DFT results

With GGA-PBEsol, we obtain for the Σ3 [1-10] (441)/(225) ATGB in rocksalt TiN (remark: not checked against measurements; the cut leaves faces that lie above the crystal's plain ones) an interfacial work of separation of 4.94 J m-2.
With RPBE on rescaled r2SCAN geometries, we obtain for an excess fluorine atom in a-WSi2 (mean over cells, without zero-point energy) (remark: not checked against measurements; a cell of the glass isn't fully settled; an unconverged hop may be higher; for H in metallic glasses such barriers are mostly above the measured ones; a learned potential made the glass) a per-atom permeation barrier relative to gaseous F2 of 0.06 eV.
Calculations on Al(CH3)Cl2 on the Al/Rh-terminated (110) surface of RhAl with detailed balance with unit sticking on optB88-vdW//rev-vdW-DF2 (remark: the same calculation in rev-vdW-DF2 missed its lab check on binding energies; some starts fell apart, so it may be short-lived) yield a log10 of the thermal desorption rate constant k_des in s⁻¹ at 200 °C of -1.6, a log10 of the thermal desorption rate constant k_des in s⁻¹ at 300 °C of 1.5 and a log10 of the thermal desorption rate constant k_des in s⁻¹ at 400 °C of 3.7.
Calculations on oxygen vacancy (V_O) close to the interface between amorphous SiO2 and amorphous InGaZnO4 (model 2) (6.4 Å into the amorphous InGaZnO4 from interface 2) with r2SCAN meta-GGA (remark: one site in one model; one charge is only metastable; the glass itself may hold the carrier; includes a wider rearrangement of the stack; a lower structure may be missing; the same calculation in HSE06 missed its lab check) yield an E(+2/0) − E_V, with E_V of amorphous InGaZnO4 of 2.37 eV.
With PBEsol ΔSCF on r2SCAN+rVV10 geometries, we obtain for a surface Al atom (bonded to 6 Ni and 4 Al, and to O of the adsorbate; level with the adsorbate-free surface's top heavy atom; one of 2 alike) beside intact adsorbed acetone on bare NiAl(110) surface (coverage 1.08 per nm²) (remark: its lab check passed, but had no case like this) a binding energy offset of the aluminum 2p3/2 photoemission peak from the substrate's own peak of 0.42 eV.
Calculations on a regular Si-O bond near the interface of SiO2 on the polar faces of GaN (1.3 Å into the amorphous SiO2 from interface 1, the Ga face, (0001), of GaN against SiO2, total charge 0, reaction: Si-O + H2O → Si-OH + H-O) with HSE06 hybrid DFT (remark: one path at one site in one model; an end point may not be fully relaxed; more than one step, with one saddle converged; not checked against measurements) yield a forward activation energy of 2.17 eV.
With DFT-LDA, we obtain for monoclinic (P21/c) HfO2 with Sn on 6.25% of the cation sites (clamped to the polar phase's (111) plane at -2% biaxial strain, in its own lowest orientation, one quasi-random Hf30Sn2O64 cell) (remark: not checked against measurements; the monoclinic phase is strongly distorted) a calculated VBM–CBM gap (counting any defect levels) of 4.05 eV.
Calculations on one impact of a neutral 25 eV Ar atom on clean Mo(110) (incident along the normal, on a line that passes 0.87 Å from Mo at the top and 0.84 Å from Mo 2.1 Å below the top, slab at 0 K, depths below the host's highest atom, negative above it) with r2SCAN molecular dynamics (remark: one trajectory, not a mean) yield a shortest projectile–atom distance in the 35.2 fs snapshot of 1.82 Å, a shortest projectile–atom distance in the 46.3 fs snapshot of 1.97 Å, a shortest projectile–atom distance in the 68.4 fs snapshot of 2.68 Å, a shortest projectile–atom distance in the 78.3 fs snapshot of 3.26 Å, a shortest projectile–atom distance in the 88 fs snapshot of 3.79 Å and a shortest projectile–atom distance in the 107.4 fs snapshot of 4.61 Å.
With r2SCAN+rVV10//rev-vdW-DF2, we obtain for Ta(HI)NI2(ads) → TaNI2(ads) + HI(ads) on ε-TaN(10-11) (N termination) (remark: this method puts whole depositions too far uphill) a reaction energy relative to isolated adsorbed species, without coadsorbate interactions of -0.69 eV.
With binary-encounter-Bethe (BEB) theory on Hartree-Fock orbitals with an ωB97M-V threshold, we obtain for gaseous GaMe3(PH3) (name: trimethyl(phosphine)gallium) (remark: not checked against measurements) a maximum total electron-impact ionization cross section of 17.3 Å² and an incident electron energy at maximum ionization cross section of 70 eV.
With HSE06 ΔSCF on r2SCAN geometries, we obtain for a Ga atom (neighbours O at 1.79, 1.80, 1.93 and 1.96 Å; nearest metal Ga at 3.05 Å; 2.15 Å from the defect) at an O vacancy (charge +2; the missing O was bonded to 1 In and 2 Ga; nearest metals In at 1.9 Å, Ga at 2.0 Å, Ga at 2.1 Å, In at 3.3 Å and In at 3.4 Å) in In-Ga-O in the amorphous phase (In:Ga at. ratio 1:2) (remark: not checked against measurements; a learned potential made the glass; includes a lasting rearrangement of the glass; without the cell's charged background, about 0.2 eV higher per unit of positive charge) a Ga 2p XPS binding energy shift vs. the mean over Ga atoms in the defect-free film of 0.32 eV.
Calculations on polar orthorhombic Hf0.5Zr0.5O2 (space group 29) with a cation-site Ce fraction of 6.25% ((111) film at +3% biaxial strain, one quasi-random Hf15Zr15Ce2O64 cell, uniform polarization reversal through the tetragonal structure) with HSE06 on r2SCAN+rVV10 geometries (remark: not checked against measurements; the tetragonal structure is no minimum here, so the path may pass by others) yield a polarization reversal barrier of 11.4 meV per formula unit.